crystal; space group; system; theory; remark; result
SiC; F-43m; interstitial C at the Si core of the Lomer edge dislocation, Burgers vector 1/2⟨110⟩, line along ⟨110⟩, glide plane (001), core structure: 5/7 ring, one defect per 12.3 Å of line; HSE06 on r²SCAN geometries; "the same calculation in r2SCAN missed its lab check in Si; the crystal between the cell's cores is strongly sheared"; "binding energy to the dislocation (positive = attractive) at a Fermi level 0.34 eV above the VBM 3.74 eV; binding energy to the dislocation (positive = attractive) at a Fermi level 2.18 eV above the VBM 4.40 eV"
GaAs; F-43m; Cr on Ga's site at the As core of the perfect 60° dislocation, Burgers vector 1/2⟨110⟩, line along ⟨110⟩, glide plane (111), core structure: glide set, with a 5/7 ring and a single period, one defect per 16.0 Å of line; r2SCAN meta-GGA; this method missed its lab check in Si; "segregation energy from the bulk (charge state -1) to the dislocation core (charge state 0), Fermi level at mid-gap, sign chosen so that positive means attraction 1.08 eV; binding energy to the dislocation in charge state 0 (positive = attractive) 0.91 eV; binding energy to the dislocation in charge state -1 (positive = attractive) 0.80 eV"
Si; Fd-3m, cubic; hafnium interstitial at the 90° Shockley partial, Burgers vector 1/6⟨112⟩, line along ⟨110⟩, glide plane (111), core structure: glide set, with the single-period reconstruction, one defect per 15.4 Å of line; r2SCAN meta-GGA; "this method missed its lab check; the clean core has a lower form, which was corrected for"; "binding energy to the dislocation in charge state +1 (positive = attractive) 1.22 eV; binding energy to the dislocation in charge state +2 (positive = attractive) 1.36 eV; binding energy to the dislocation in charge state 0 (positive = attractive) 1.49 eV"
InP; F-43m, cubic; In-site Al at the 90° P-core Shockley partial, Burgers vector 1/6⟨112⟩, line along ⟨110⟩, glide plane (111), core structure: glide set, with the double-period reconstruction, one defect per 16.7 Å of line; HSE06 on r²SCAN geometries; the same calculation in r2SCAN missed its lab check in Si; "binding energy to the dislocation (positive = attractive) at a Fermi level 0.55 eV above the VBM 0.20 eV; binding energy to the dislocation (positive = attractive) at a Fermi level 1.35 eV above the VBM 0.20 eV"
GaP; F-43m, cubic; interstitial Cu at the P-core 90° Lomer dislocation, Burgers vector 1/2⟨110⟩, line along ⟨110⟩, glide plane (001), core structure: 5/7 ring, one defect per 15.4 Å of line; HSE06 on r²SCAN geometries; "the same calculation in r2SCAN missed its lab check in Si; may be much too strong, as the cell's other dislocations add to the shear; includes the potential of a charged line, which depends on the cell; the crystal between the cell's cores is strongly sheared"; "binding energy to the dislocation (positive = attractive) at a Fermi level 0.37 eV above the VBM 0.09 eV; binding energy to the dislocation (positive = attractive) at a Fermi level 1.59 eV above the VBM 1.36 eV"